Simulation summary

tetragonal SrWO4 by RPBE => ion-clamped dielectric constant 3.28